Calculated properties

formula & system & functional & remark & TS Al···H distance (bond cleavage) [Å] & magnitude of the imaginary vibrational wavenumber at the saddle point, slab kept rigid [cm^-1] & Q$_{ads}$^TS (Bader, net) [e] & ΔZPE‡ (forward) [eV] \\
\hline
formation of Al(CH$_{3}$)$_{2}$* and H* from AlH(CH$_{3}$)$_{2}$* on the Al/Ni-terminated NiAl(110) slab with CH$_{3}$ preadsorbed at a surface density of 7.5 nm⁻² & 0.94 nm² cell & rev-vdW-DF2 & the layer has a lower arrangement that the search missed; counts from the reactant's rearranged layer; the top may be too high, as its layer is in a higher form than the reactant's & 2.49 & 465 & 0.18 & -0.05 \\
AlH$_{3}$* → AlH$_{2}$* + H* step on the (101) face of Al/Cu-terminated θ-CuAl$_{2}$ & - & rev-vdW-DF2 & - & 2.49 & 34 & -0.36 & -0.05 \\